Computed values

formula	symmetry	system	method	surface energy γ [J/m^2]
CrPdAs (010)	#62	7.5 Å film	PET-OMat-S (machine-learned potential)	1.0